Crystal & Space group & Theory & Remark & E_form [eV/atom] \\
\hline
monoclinic Au2Ba4AsP & P2/m, monoclinic & PET-OMat-S+D3(BJ) (machine-learned potential) & - & -0.84 \\
triclinic C5H5NS3 & P-1, triclinic & rVV10 & - & -0.02 \\
tetragonal Cu14MnGe & P4/mmm, tetragonal & optB88-vdW & doubtful: it includes the strain energy of another functional's geometry & 0.06 \\
Ba3Ag3Cd2InGe6 & F222 & SCAN+rVV10 & doubtful: it includes the strain energy of another functional's geometry & -0.44 \\